When V₄FeNiO₁₂ (P2/m) is calculated with DFT-r2SCAN, the formation energy per atom is -2.26 eV per atom.
When YMoF6 (R-3) is calculated with r2SCAN+U, the formation energy per atom is -3.60 eV per atom.
When Y₄N₃ (R3̄m) is calculated with DFT-PBEsol, the formation energy per atom is -1.60 eV per atom.
When Ba3La2O6 (P-3m1) is calculated with DFT-r2SCAN, the formation energy per atom is -3.13 eV per atom.
When ordered W₀.₀₆₂₅Mo₁.₉₃₇₅O₃ (R3) is calculated with r2SCAN+U, the formation energy per atom is -1.91 eV per atom.
When FeSi₁₇N₂₄ (Pm) is calculated with PBE0, the formation energy per atom is -1.07 eV per atom.
We ran DFT-r2SCAN on La6Au2C (P21/c) and found that its formation energy per atom is -0.49 eV per atom.
We ran DFT-PBEsol on MgSc₂ (Cmcm) and found that its formation energy per atom is -0.03 eV per atom.
We ran r2SCANh on Ti₁₆CdCa₇O₄₀ (Fmm2) and found that its formation energy per atom is -3.34 eV per atom.
We ran DFT-r2SCAN on Al₂NiMn (P4/mmm) and found that its formation energy per atom is -0.49 eV per atom.
When Zr₂SiAs₃ (P4̄m2) is calculated with DFT-PBEsol, the formation energy per atom is -0.89 eV per atom.
When Sn₂Ti₃O₁₀ (Cmm2) is calculated with DFT-HSE06, the formation energy per atom is -2.55 eV per atom.
When corundum-type gallium sesquioxide is calculated with DFT-r2SCAN, the formation energy per atom is -2.07 eV per atom. Experimentally, Ga2O3 (monoclinic, C2/m) has a formation enthalpy of -1089.1 kJ/mol (298 K).
When TlMo3S3 (P63/m) is calculated with DFT-r2SCAN, the formation energy per atom is -0.68 eV per atom.
When NiGeSb (P21/c) is calculated with r2SCAN+rVV10, the formation energy per atom is -0.16 eV per atom.
When TiY₂N (Immm) is calculated with DFT-r2SCAN, the formation energy per atom is -0.95 eV per atom.
We ran DFT-r2SCAN on Ti₃Ba₃O₈ (C2/m) and found that its formation energy per atom is -3.24 eV per atom.
When GaTcGe (I4/mmm) is calculated with DFT-r2SCAN, the formation energy per atom is -0.10 eV per atom.
When BiHg₈ (P1̄) is calculated with r2SCAN+rVV10, the formation energy per atom is 0.02 eV per atom.
When CuSi₈As₈S₇ (P1) is calculated with r2SCAN+rVV10, the formation energy per atom is -0.24 eV per atom.
When GaMg₁₆Sr₇O₂₄ (Fmm2) is calculated with DFT-r2SCAN, the formation energy per atom is -2.80 eV per atom.
We ran r2SCAN+rVV10 on OsTi₇S₂₄ (Cm) and found that its formation energy per atom is -1.01 eV per atom.
When Ga₄TiC₄ (P3̄m1) is calculated with DFT-r2SCAN, the formation energy per atom is 0.20 eV per atom.
We ran DFT-r2SCAN on Ni₄GeB (P2₁/m) and found that its formation energy per atom is -0.22 eV per atom.